Computed values

Mn$_{3}$Sn (space group Pm$\bar{3}$n, No. 223) was studied in WC (remark: not the ground state; doubtful: it includes the strain energy of another functional's geometry), where its E$_{form}$ equals 0.34 eV atom⁻¹.

Within SCAN, Ba2SnTiO6 (space group Fm-3m) is found to have an E$_{form}$ of -3.01 eV atom⁻¹.

monoclinic Cu$_{2}$SiS$_{3}$ was studied in LDA (remark: doubtful: it includes the strain energy of another functional's geometry), where its E$_{form}$ equals -0.57 eV atom⁻¹.

Within PET-OMAD-S (machine-learned potential), PbGe4 (space group R-3m) is found to have an E$_{form}$ of 0.09 eV atom⁻¹.

Within HSE06, Zn$_{2}$Hg$_{2}$SSe$_{3}$ (space group R3m, No. 160) is found to have an E$_{form}$ of -0.57 eV atom⁻¹.

When CrSi2 (P6222) is measured, the formation enthalpy is -23.1 kcal/mol, or -0.334 eV/atom (298 K). chromium disilicide (CrSi$_{2}$) (space group Fddd, No. 70) was studied in r²SCAN, where its E$_{form}$ equals -0.19 eV atom⁻¹.

Within LDA, Ti$_{6}$IrGa$_{2}$ (space group P$\bar{6}$2m, No. 189) (remark: doubtful: it includes the strain energy of another functional's geometry) is found to have an E$_{form}$ of -0.47 eV atom⁻¹.

Ti$_{2}$AuAl (space group I4/mmm, No. 139) was studied in RPA@r2SCAN, where its E$_{form}$ equals -0.43 eV atom⁻¹.

Mg$_{4}$IrPtIn$_{2}$ (space group P$\bar{6}$m2, No. 187) was studied in r²SCAN, where its E$_{form}$ equals -0.49 eV atom⁻¹.

Within GGA-PBEsol, LaAu$_{4}$Pb$_{3}$ (space group P4/mmm, No. 123) is found to have an E$_{form}$ of -0.20 eV atom⁻¹.

La$_{2}$RhPt$_{3}$Sn$_{4}$ (space group P$\bar{4}$m2, No. 115) was studied in r²SCAN, where its E$_{form}$ equals -0.95 eV atom⁻¹.

Within r2SCAN-L, Sc$_{5}$Ru$_{4}$In (space group P4/mmm, No. 123) is found to have an E$_{form}$ of -0.59 eV atom⁻¹.